N12 gives Ni₁₂AlAgCu₂ (P-1) (remark: doubtful: it includes the strain energy of another functional's geometry) a ΔH_mix relative to Ni₆AgCu (C2/m) and Ni₆AlCu (C2/m) of 1.512 meV per atom.